Computed values

With HSE06, we obtain for V_N near the Si₃N₄/Al₀.₂₅Ga₀.₇₅N interface on the polar faces of Al₀.₂₅Ga₀.₇₅N (1.8 Å deep in a-Si₃N₄ on N-face Al₀.₂₅Ga₀.₇₅N (0001̄), interface 2, 3 Si neighbours) (remark: one site in one model; a metastable level; the glass itself may hold the carrier; the carrier is trapped on other atoms nearby; this method missed its lab check; includes rebonding) a vertical trap level above EV of Al₀.₂₅Ga₀.₇₅N, charge state +1 → 0 of 4.22 eV, a relaxation energy after the vertical transition from charge +1 to 0 of 0.99 eV and a mass-weighted distortion ΔQ (+1/0) of 9.1 amu^½ Å.